DFT results

When a Ga atom (with a share of the trapped electrons; neighbours O at 1.89, 1.89 and 1.91 Å; nearest metal In at 2.73 Å; 1.66 Å from the defect) at an O vacancy (charge 0; the missing O was bonded to 2 In and 1 Ga; nearest metals In at 1.5 Å, Ga at 1.7 Å, In at 2.5 Å, Zn at 3.2 Å and In at 3.5 Å) in InGaZnO₄ (amorphous, low density, 5.53 g/cm³) is calculated with DFT-r2SCAN (remark: a learned potential made the glass), the number of s electrons gained within the atom's sphere on introducing the defect is 0.08.